Simulation summary

HSE run on orthorhombic perovskite TbFeO₃ finished: density = 7.73 g cm⁻³, energy above the lowest-energy combination of other phases = 2 meV per atom; vs experimental value: density = 7.66 g/cm³ (orthorhombic perovskite)
r²SCAN run on BaLa23Al72 (P-6m2), no spin finished: density = 4.04 g cm⁻³, E_coh = 4.12 eV atom⁻¹, electronic DOS g(E_F) = 0.348 per eV per atom
r²SCAN run on AlRuO₄ (P2₁/c) finished: density = 5.43 g cm⁻³, energy above the lowest-energy combination of other phases = 7 meV per atom, E_coh = 5.53 eV atom⁻¹
r²SCAN run on orthorhombic Ca₂Sn finished: density = 3.45 g cm⁻³, E_coh = 3.24 eV atom⁻¹; vs experimental value: density = 3.47 g/cm³ (single crystal, 273 K)
r²SCAN run on ScAg₂Sn (P4/mmm) finished: density = 7.92 g cm⁻³, energy above the lowest-energy combination of other phases = 98 meV per atom, E_coh = 3.53 eV atom⁻¹, electronic DOS g(E_F) = 0.49 per eV per atom
r²SCAN run on Sc3Bi2Te (I4/mmm) finished: density = 7.08 g cm⁻³, energy above the lowest-energy combination of other phases = 23 meV per atom, E_coh = 4.14 eV atom⁻¹, electronic DOS g(E_F) = 0.39 per eV per atom
r²SCAN run on Hf₂₀Ir₁₁ (Amm2), spin-paired calculation finished: density = 15.76 g cm⁻³, E_coh = 7.39 eV atom⁻¹, electronic DOS g(E_F) = 0.843 per eV per atom
r²SCAN+rVV10 run on AuCu3-type ScIn₃ (Pm3̄m) finished: density = 7.26 g cm⁻³, E_coh = 3.45 eV atom⁻¹, electronic DOS g(E_F) = 0.51 per eV per atom
r²SCAN run on Mg2Rh3Si (P63/mmc) finished: density = 7.05 g cm⁻³, energy above the lowest-energy combination of other phases = 153 meV per atom, E_coh = 4.68 eV atom⁻¹, electronic DOS g(E_F) = 0.56 per eV per atom
GGA-PBEsol run on 2H-CuScO₂ finished: density = 4.65 g cm⁻³
r²SCAN+rVV10 run on Ba3In2P4 (C2/c) finished: density = 4.72 g cm⁻³, energy above the lowest-energy combination of other phases = -24 meV per atom, E_coh = 3.93 eV atom⁻¹
r²SCAN run on LaFeNi₈Ge₄ (Fmm2) finished: density = 8.52 g cm⁻³, energy above the lowest-energy combination of other phases = 54 meV per atom, E_coh = 4.73 eV atom⁻¹, electronic DOS g(E_F) = 0.73 per eV per atom
r²SCAN+rVV10 run on Y2GaAs (Cmcm) finished: density = 5.51 g cm⁻³, energy above the lowest-energy combination of other phases = 16 meV per atom, E_coh = 4.98 eV atom⁻¹, electronic DOS g(E_F) = 0.39 per eV per atom
r²SCAN run on VSi2 (Fddd) finished: density = 4.74 g cm⁻³, energy above the lowest-energy combination of other phases = 26 meV per atom, E_coh = 5.09 eV atom⁻¹, electronic DOS g(E_F) = 0.42 per eV per atom; vs experimental value: VSi2 (C40, P6222): density = 4.71 g/cm³ (calculated from X-ray cell)
r²SCAN+rVV10 run on Mg2Ga2Se5 (P-3m1) finished: density = 4.64 g cm⁻³, energy above the lowest-energy combination of other phases = 8 meV per atom, E_coh = 3.62 eV atom⁻¹
r²SCAN+rVV10 run on Li2Ga (Cmcm) finished: density = 3.06 g cm⁻³, energy above the lowest-energy combination of other phases = -7 meV per atom, E_coh = 2.40 eV atom⁻¹, electronic DOS g(E_F) = 0.21 per eV per atom